| Crystal | Space group | Functional | Result | lab value |
|---|---|---|---|---|
| Ba₂CaF₈Pb | No. 123 | HSE06 hybrid DFT | computed least direct gap 6.54 eV | - |
| K2HgI2F2 | I4/mmm | HSE06 hybrid DFT | computed least direct gap 3.14 eV | - |
| CsPb2F5 | I4/mmm | HSE06 hybrid DFT | computed least direct gap 4.77 eV | - |
| S₄TaTl₃ | No. 217 | HSE06 hybrid DFT | computed least direct gap 3.42 eV; density 6.45 g/cm³ | band gap = 2.6 eV |
| MnSbW | No. 216 | HSE06 hybrid DFT | computed least direct gap 0.90 eV | - |
| BiO₂Rb | No. 15 | HSE06 hybrid DFT | computed least direct gap 3.06 eV | - |
| Yb4Sb2S | I-42d | HSE06 hybrid DFT | computed least direct gap 0.96 eV | - |
| elpasolite Cl₆Cs₂NaSb | - | r2SCAN meta-GGA | computed least direct gap 3.56 eV | - |
| LiPbY | No. 216 | r2SCAN meta-GGA | computed least direct gap 1.03 eV | - |
| spinel N₄SiSn₂ | - | HSE06 hybrid DFT | computed least direct gap 2.93 eV; density 6.78 g/cm³; energy above competing phases 406 meV/atom | - |
| GeLiNO | No. 29 | HSE06 hybrid DFT | computed least direct gap 5.12 eV | - |
| AuCuS | No. 227 | HSE06 hybrid DFT | computed least direct gap 2.66 eV | - |
| As₈Ge₇KP₃ | No. 26 | HSE06 hybrid DFT | computed least direct gap 1.89 eV | - |
| AgScCl4 | P2/c | HSE06 hybrid DFT | computed least direct gap 4.07 eV | - |
| Bi₂Cs₂GeTe₅ | No. 160 | HSE06 hybrid DFT | computed least direct gap 1.73 eV | - |
| B₆PbS₁₂Sr₂ | No. 9 | HSE06 hybrid DFT | computed least direct gap 3.17 eV; computed band gap with spin-orbit coupling 2.84 eV | - |
| BrFGe | No. 62 | HSE06 hybrid DFT | computed least direct gap 3.12 eV | - |
| imiterite (Ag2HgS2) | P21/c | HSE06 hybrid DFT | computed least direct gap 1.45 eV; computed band gap with spin-orbit coupling 1.44 eV | - |
| Br₂IIr | No. 12 | HSE06 hybrid DFT | computed least direct gap 2.36 eV | - |
| Ag₂BeSiTe₄ | No. 82 | HSE06 hybrid DFT | computed least direct gap 1.82 eV | - |
| RbNbOBr4 | C2 | HSE06 hybrid DFT | computed least direct gap 2.89 eV | - |
| In2Ga4O9 | P-3c1 | r2SCAN meta-GGA | computed least direct gap 2.76 eV | - |
| CaSSe₄Zn₄ | No. 44 | HSE06 hybrid DFT | computed least direct gap 2.35 eV; density 4.51 g/cm³; energy above competing phases 108 meV/atom | - |
| tetragonal BiKO₆Ti₂ | No. 99 | HSE06 hybrid DFT | computed least direct gap 3.91 eV; computed band gap with spin-orbit coupling 3.42 eV | K0.5Bi0.5TiO3 (alloy, P4mm): optical gap = 3.01 eV (ceramic, direct-gap Tauc plot, UV-visible Tauc plot) |
| HMoO₅TlZn | No. 14 | r²SCAN+rVV10 | computed least direct gap 2.44 eV | - |
| Ag2MnHfS4 | Pm | r²SCAN+rVV10 | computed least direct gap 0.57 eV | - |
| Bi₂CdHfO₆ | No. 7 | HSE06 hybrid DFT | computed least direct gap 4.30 eV; density 9.17 g/cm³; energy above competing phases 49 meV/atom | - |
| CsBiTe4 | P4/nbm | HSE06 hybrid DFT | computed least direct gap 0.66 eV | - |
| Rb6Cd8O11 | P21/c | HSE06 hybrid DFT | computed least direct gap 2.03 eV | - |
| Br₆Cs₂Ir | No. 225 | HSE06 hybrid DFT | computed least direct gap 1.31 eV | - |
| NaO₃Te | No. 146 | HSE06 hybrid DFT | computed least direct gap 2.49 eV | - |
| HfSiTe4 | Cmc21 | HSE06+D3 | computed least direct gap 0.67 eV; density 7.48 g/cm³; energy above competing phases -16 meV/atom | - |